Compound	Symmetry	System	Theory	Remark	Result
YAl3N4	Cm	Ni on Y's site, an ordered alloy	HSE06	less sure for a partly filled d or f shell; a charge may not be stable; the carriers may be the host's own; the host's gap may be too narrow; this method missed its lab check	E(+3/+4) - E$_{VBM}$ 0.12 eV; E$_{CBM}$ - E(+3/+4) 3.62 eV; E(+1/+3) - E$_{VBM}$ 0.24 eV; E$_{CBM}$ - E(+1/+3) 3.50 eV
excess Mo atom in non-crystalline GeSe$_{2}$	-	mean over cells' lowest sites	r2SCAN+rVV10 on r2SCAN geometries	not checked against measurements; a learned potential made the glass; the guest binds to a flaw of the glass in some cells	E(0/+1) - E$_{VBM}$ 0.36 eV
free-standing 2H-WSe$_{2}$ monolayer with an adsorbed Ti atom	-	-	r2SCAN+rVV10 + spin-orbit coupling	the same atoms are lower as another defect; such values missed their lab check	E(0/+1) - E$_{VBM}$ 0.74 eV; E$_{CBM}$ - E(0/+1) 0.68 eV; charge-state transition energy E(+1/0) on the absolute vacuum scale -4.35 eV; E(-1/0) - E$_{VBM}$ 1.72 eV; E$_{CBM}$ - E(-1/0) -0.31 eV; charge-state transition energy E(0/-1) on the absolute vacuum scale -3.37 eV
cubic AlSb	F$\bar{4}$3m, #216	Cl$_\text{i}$	HSE06	a lower state may be missing; not converged with the cell's size; spin-orbit coupling matters here, and is left out; this method missed its lab check	E(-1/+1) - E$_{VBM}$ 0.49 eV; E$_{CBM}$ - E(-1/+1) 1.26 eV
B1 MgO	-	V$_\text{Mg}$–V$_\text{O}$ pair, in its lowest form at each charge	HSE06	not checked against measurements	E(-1/0) - E$_{VBM}$ 3.80 eV; pressure dependence of the (0/-1) level above E$_{V}$, d(E$_{T}$ − E$_{V}$)/dP -4 meV/GPa; linear pressure coefficient of E$_{CBM}$ − ε(0/-1) 68 meV/GPa
orthorhombic Si$_{2}$CN$_{4}$	Aea2, #41	As$_\text{C}$	HSE06	a lower state may be missing; a charge may not be stable; the carriers may be the host's own; the host's gap may be too narrow; this method missed its lab check	E(0/+1) - E$_{VBM}$ 0.11 eV; E$_{CBM}$ - E(0/+1) 5.70 eV
β-Ga2O3	C2/m	Bi on Ga's site, in its lowest form at each charge	r2SCAN	not checked against measurements	E(+1/+2) - E$_{VBM}$ 1.11 eV; pressure dependence of the (+2/+1) level above E$_{V}$, d(E$_{T}$ − E$_{V}$)/dP 19 meV/GPa; linear pressure coefficient of E$_{CBM}$ − ε(+2/+1) 26 meV/GPa
monoclinic ZrO2	P21/c	Ge on Zr's site, net spin 0 μB at charge 0 and 1 μB at charge -1	HSE06	one charge is never the lowest (negative U)	E(-1/0) - E$_{VBM}$ 4.00 eV; E$_{CBM}$ - E(-1/0) 1.29 eV
zinc-blende InP	F$\bar{4}$3m, #216	Rh$_\text{In}$	G₀W₀@r2SCAN + r2SCAN+rVV10 relaxation energies	less sure for a partly filled d or f shell; a charge may not be stable; not converged with the cell's size; not checked against measurements	E(+1/+2) - E$_{VBM}$ 0.21 eV
baddeleyite-type HfO$_{2}$	-	N$_\text{O}$, on the O site with 3 Hf neighbours at a mean 2.08 Å, net spin 1 μB at charge +6 and 0 μB at charge +5, in a metastable form at charge +5	HISS	it has rearranged away from the named sites; an unsure charge correction; the host itself traps this carrier about as well; this method missed its lab check	E(+5/+6) - E$_{VBM}$ 0.89 eV; E$_{CBM}$ - E(+5/+6) 5.68 eV
4H-SiC	P63mc	P on Si's site next to interstitial O, in its lowest form at each charge	HSE06	not checked against measurements	E(-1/+1) - E$_{VBM}$ 2.27 eV; pressure dependence of the (+1/-1) level above E$_{V}$, d(E$_{T}$ − E$_{V}$)/dP 0 meV/GPa; linear pressure coefficient of E$_{CBM}$ − ε(+1/-1) 2 meV/GPa
HfZrO4	P21	Si on O's site, an ordered alloy, on the 2a site with 2 Zr + 1 Hf + 1 O neighbours at a mean 2.21 Å	DD-RSH-CAM	a charge may not be stable	E(+1/+2) - E$_{VBM}$ 4.64 eV; E$_{CBM}$ - E(+1/+2) 2.10 eV; E(0/+1) - E$_{VBM}$ 4.72 eV; E$_{CBM}$ - E(0/+1) 2.02 eV